First-principles data

r2SCAN run on Cr3Co5 in Cmmm (remark: doubtful) finished: heat of formation = 0.15 eV per atom
r2SCAN-L run on Ti3Pd2PtGe2Si in Amm2 finished: heat of formation = -0.70 eV per atom
r2SCAN run on ZrTi2Pt9 in P-3m1 finished: heat of formation = -0.98 eV per atom
r2SCAN+SOC run on V8Ir in I4/mmm (remark: doubtful: it includes the strain energy of another functional's geometry) finished: heat of formation = -0.26 eV per atom
HSE06 run on Co4PtNi in Pmm2 (remark: doubtful: it includes the strain energy of another functional's geometry) finished: heat of formation = -0.14 eV per atom
PET-OMat-S (machine-learned potential) run on RuNi3Si2 in Pmc21 finished: heat of formation = -0.53 eV per atom
WC run on ScAg3As2O8 in C2/m (remark: doubtful: it includes the strain energy of another functional's geometry) finished: heat of formation = -1.23 eV per atom
PET-OMat-S (machine-learned potential) run on PdIn3 in Cmcm finished: heat of formation = -0.28 eV per atom
BLYP run on ordered YPTe0.5Se0.5 in P-1 (remark: doubtful: it includes the strain energy of another functional's geometry) finished: heat of formation = -1.18 eV per atom
optB88-vdW run on Ta5W4Al in P4/mmm (remark: doubtful: it includes the strain energy of another functional's geometry) finished: heat of formation = -0.11 eV per atom
PET-OMat-S (machine-learned potential) run on Ti2NbAl3 in Cmmm finished: heat of formation = -0.40 eV per atom
PBEsol run on GdPt2Ge2 in P4/nmm finished: heat of formation = -0.93 eV per atom
LDA run on SrPb4Se2S3 in Immm (remark: doubtful: it includes the strain energy of another functional's geometry) finished: heat of formation = -1.01 eV per atom
PET-OMAD-S (machine-learned potential) run on BaZn2Sb2 in Pnma finished: heat of formation = -0.53 eV per atom
PBEsol run on CdHg2SeO6 in P-1 finished: heat of formation = -0.72 eV per atom
HSE06 run on Co6Ni5 in P-1 (remark: doubtful: it includes the strain energy of another functional's geometry) finished: heat of formation = -0.09 eV per atom
PET-MAD-S 1.6 (machine-learned potential) run on NbS2H in R3m, sheet, 1 layer (remark: doubtful: it includes the strain energy of another functional's geometry) finished: heat of formation = -0.92 eV per atom
r2SCAN run on Fe5Ir in Cmmm finished: heat of formation = -0.12 eV per atom
SOGGA run on Au5Ag in Cmmm (remark: doubtful: it includes the strain energy of another functional's geometry) finished: heat of formation = -0.01 eV per atom
r2SCAN+SOC run on Sc4GaC2Sb in P-6m2 (remark: doubtful: it includes the strain energy of another functional's geometry) finished: heat of formation = -0.80 eV per atom
r2SCAN run on Pb2Ti4O9Cl2 in C2/m finished: heat of formation = -2.70 eV per atom
SCAN+rVV10 run on Al2Ga4P5As in P1 (remark: doubtful: it includes the strain energy of another functional's geometry) finished: heat of formation = -0.52 eV per atom
LDA run on TiSe2O6 in P21/c (remark: doubtful: it includes the strain energy of another functional's geometry) finished: heat of formation = -1.78 eV per atom
r2SCAN+D3(BJ) run on Nb3V3Mo6Si4 in P1 finished: heat of formation = -0.48 eV per atom